r2SCAN gives monoclinic Li<sub>3</sub>ZnGa in P2<sub>1</sub>/m a 450 nm reflectance of 42 %, a 550 nm reflectance of 43 %, a 633 nm reflectance of 45 % and a 650 nm reflectance of 48 %. r2SCAN predicts that SrPd5Si3 in Cmcm has a 450 nm reflectance of 51 %, a 550 nm reflectance of 54 %, a 633 nm reflectance of 59 % and a 650 nm reflectance of 60 %.